A Fe_Hf center in HZO (#65) was studied in HSE06, where its shortest Fe–O separation, defect charge +2 equals 1.81 Å, its distance of the Fe atom from the lattice site, charge +2 equals 0.14 Å, its shortest Fe–O separation, defect charge +1 equals 1.89 Å, its distance of the Fe atom from the lattice site, charge +1 equals 0.00 Å, its shortest Fe–O separation, defect charge 0 equals 1.92 Å and its distance of the Fe atom from the lattice site, charge 0 equals 0.00 Å. Within r2SCAN, Fe on Ba's site in rhombohedral BaTiO3 (R3m) is found to have a shortest Fe–O separation, defect charge +2 of 1.82 Å, a distance of the Fe atom from the lattice site, charge +2 of 1.33 Å, a shortest Fe–O separation, defect charge +1 of 1.86 Å, a distance of the Fe atom from the lattice site, charge +1 of 1.41 Å, a shortest Fe–O separation, defect charge 0 of 2.04 Å and a distance of the Fe atom from the lattice site, charge 0 of 1.14 Å.